* wurtzite aluminum nitride, titanium–lithium complex (Ti_Al–Li_Al), charge +1, spin 1, about C1 symmetry, nucleus: N with 3 Al at 1.89 to 1.90 Å and 1 Li at 2.28 Å, 3.45 Å from the atom with the most spin: HSE06 (remark: the ground state is unsure) principal ¹⁴N hyperfine value (smallest in size) -6.65 MHz, principal ¹⁴N hyperfine value (middle in size) -7.04 MHz, principal ¹⁴N hyperfine value (largest in size) 44.4 MHz, core-polarization part of the isotropic ¹⁴N hyperfine coupling -17.0 MHz
* h-boron nitride [P6₃/mmc, #194], vacancy–silicon complex (V_B–Si_B), at the measured lattice, charge -3, spin 1/2, about C1 symmetry, nucleus: N with 2 B at 1.41 to 1.45 Å and 1 Si at 1.71 Å, 1.71 Å from the atom with the most spin: HSE06 principal ¹⁴N hyperfine value (smallest in size) 3.61 MHz, principal ¹⁴N hyperfine value (middle in size) 3.75 MHz, principal ¹⁴N hyperfine value (largest in size) 9.26 MHz, core-polarization part of the isotropic ¹⁴N hyperfine coupling -1.51 MHz